Q: What does HSE give for Ir₂NbZr₂ [Immm, orthorhombic] (remark: without LO-TO splitting)?
A: The highest zone-center phonon is 238 cm-1.

Task: estimate the GGA-PBEsol result for In₂Pd [P4/mmm, tetragonal].
Answer: elastic constant C13 76.30 GPa, elastic constant C33 159.1 GPa, elastic constant C44 18.05 GPa, Drude plasma energy (mean over directions) 6.949 eV, Drude plasma energy (in the basal plane) 6.699 eV and Drude plasma energy (along c) 7.425 eV

Task: estimate the PET-OMAD-S (machine-learned potential) result for CdNaCsTe₂ [I-4m2, tetragonal].
Answer: lowest optical phonon at the zone centre (negative if imaginary) 43.90 cm⁻¹

Task: estimate the GGA-PBEsol result for YInSc2Al2N6 [Cm] (+3% shear strain between [001] and [010]).
Answer: energy relative to the unstrained cell 4.916 meV/atom and shear stress 4.765 GPa

Q: What does BEEF-vdW give for GaSnAgF₆ [P3, trigonal] (+3% biaxial strain in (0001), no Poisson relaxation)?
A: The energy relative to the unstrained cell is 5.229 meV/atom and the mean in-plane stress, positive in tension is 2.043 GPa.

Task: estimate the GW (G₀W₀@PBEsol) result for hexagonal digallium trisulfide [P6₁, hexagonal] (-2% (0001) biaxial strain).
Answer: calculated band gap 3.06 eV
As measured, unstrained Ga2S3 (Cc) has a band gap of 2.8 eV.

Q: What does PBEsol+DMFT give for B2 NiAl [Pm-3m] (+6.75% shear strain between [001] and [110])?
A: The largest lasting moment of a d shell in the paramagnet is 0.042 μB, the largest instantaneous moment of a d shell is 0.928 μB and the mass enhancement of the quasiparticles is 1.153.

Q: What does r²SCAN give for CsBaSb [P4/nmm]?
A: The electron effective mass is 0.28 m_e.

Task: estimate the GGA-PBEsol result for GaCuRu [P4/nmm, tetragonal].
Answer: lowest optical phonon at the zone centre (negative if imaginary) 78.39 cm⁻¹

Q: What does HSE give for ZnCdO2 [P4/mmm] (+2.4% uniaxial strain along [001]) (remark: doubtful)?
A: The calculated band gap is 0.87 eV.

Task: estimate the PBEsol+D3(BJ) result for Zn₃MgSe₂Te₂ [Cm, monoclinic].
Answer: volume 25.3 Å³/atom

Task: estimate the r²SCAN result for ScInSe2 [P63/mmc] (-2% biaxial strain in the (0001) plane).
Answer: calculated smallest direct gap 1.230 eV